{"compound": "BaSrZr₂O₆", "space_group": "Imm2", "system": "-2% (010) biaxial strain", "method": "SevenNet-l3i5+D3(BJ) (machine-learned potential)", "strain energy [meV/atom]": 12.93, "average of the two in-plane principal stresses (tension taken as positive) [GPa]": -7.289}
{"compound": "shandite-type Rh₃Pb₂S₂", "system": "-1% (0001) biaxial strain", "method": "MACE-MPA-0 (machine-learned potential)", "strain energy [meV/atom]": 2.143, "average of the two in-plane principal stresses (tension taken as positive) [GPa]": -1.825}
{"compound": "Li₂LuCl₅", "space_group": "I4/m", "system": "under uniaxial strain of -1.5% in the [110] direction", "method": "MACE-MPA-0+D3(BJ) (machine-learned potential)", "strain energy [meV/atom]": 0.461, "tension-positive uniaxial stress [GPa]": -0.416}
{"compound": "In₂SeS", "space_group": "R3m", "system": "under uniaxial strain of -0.75% in the [0001] direction", "method": "PET-OMat-S+D3(BJ) (machine-learned potential)", "strain energy [meV/atom]": 0.121, "tension-positive uniaxial stress [GPa]": -0.167}
{"compound": "NiWO4", "space_group": "P2/c", "system": "+1.5% biaxial strain in the (001) plane", "method": "PET-OMat-S (machine-learned potential)", "strain energy [meV/atom]": 4.051, "average of the two in-plane principal stresses (tension taken as positive) [GPa]": 3.724}
{"compound": "PdNi", "space_group": "R-3m", "system": "-1.5% uniaxial strain along [11-20]", "method": "MEAM (force field)", "strain energy [meV/atom]": 1.798, "tension-positive uniaxial stress [GPa]": -3.022}
{"compound": "Sr2HfTiO6", "space_group": "I4/m", "system": "+1.6% biaxial strain in the (110) plane", "method": "PET-MAD-S 1.6 (machine-learned potential)", "strain energy [meV/atom]": 7.425, "average of the two in-plane principal stresses (tension taken as positive) [GPa]": 5.678}
{"compound": "Fe2Co3Ni3", "space_group": "Pmmm", "system": "+4.5% biaxial strain in the (001) plane", "method": "CHGNet 0.3.0 (machine-learned potential)", "strain energy [meV/atom]": 9.531, "average of the two in-plane principal stresses (tension taken as positive) [GPa]": 3.112}
{"compound": "WRuIr₂O₈", "space_group": "Cmmm", "system": "(010)-plane biaxial strain: +1%, cell clamped out of plane", "method": "DFT (PBE)", "remark": "doubtful", "strain energy [meV/atom]": 4.335}
{"compound": "1T-tin(IV) selenide", "space_group": "P-3m1", "system": "(0001)-plane biaxial strain: +3%, cell clamped out of plane", "method": "PBE+D3(BJ)", "strain energy [meV/atom]": 17.36, "average of the two in-plane principal stresses (tension taken as positive) [GPa]": 3.415}
{"compound": "Ga3P2Sb", "space_group": "I-4m2", "system": "-3% biaxial strain in the (110) plane", "method": "DFT (PBE)", "strain energy [meV/atom]": 15.49, "average of the two in-plane principal stresses (tension taken as positive) [GPa]": -3.696}
{"compound": "hexagonal close-packed zirconium", "system": "under uniaxial strain of +2% in the [11-20] direction", "method": "PET-OMat-S (machine-learned potential)", "strain energy [meV/atom]": 2.010, "tension-positive uniaxial stress [GPa]": 1.266}
{"compound": "Hf₃Ti₂Ga₃", "space_group": "P6₃/mcm", "system": "(0001)-plane biaxial strain: +1.6%, cell clamped out of plane", "method": "PET-OMat-S (machine-learned potential)", "strain energy [meV/atom]": 9.195, "average of the two in-plane principal stresses (tension taken as positive) [GPa]": 4.811}
{"compound": "Pd₆GeSi₂", "space_group": "P-6", "system": "-1.5% (0001) biaxial strain", "method": "DFT (PBE)", "strain energy [meV/atom]": 2.990, "average of the two in-plane principal stresses (tension taken as positive) [GPa]": -2.239}
{"compound": "NbRu₃O₈", "space_group": "R-3", "system": "uniaxial strain ∥ [1-100]: -3.6%, transverse dimensions constant", "method": "GFN1-xTB (tight binding)", "strain energy [meV/atom]": 8.321, "tension-positive uniaxial stress [GPa]": -8.941}
{"compound": "Ga₃AlAs₄", "space_group": "Pmm2", "system": "under uniaxial strain of +2% in the [100] direction", "method": "GFN1-xTB (tight binding)", "strain energy [meV/atom]": 1.978, "tension-positive uniaxial stress [GPa]": 1.360}